crystal; space group; method; result
CdBi₂S₄; C2/m; r2SCAN; formation enthalpy -0.55 eV/atom
PbMgAsO₄F; C2/c; HSE06; "computed min. direct gap 4.928 eV; direction-averaged hole mass m_h (harmonic mean) 1.866 m₀"
SnGe₄S₃Te₂; I4mm; r2SCAN; "a-axis lattice constant 4.074 Å; cell length c 29.70 Å; density ρ 5.126 g cm⁻³; average nearest-neighbor distance ⟨d_NN⟩ 2.588 Å"
Sr4GeSeI2; P2/m; r2SCAN+D3(BJ); median energy of optical transitions 3.337 eV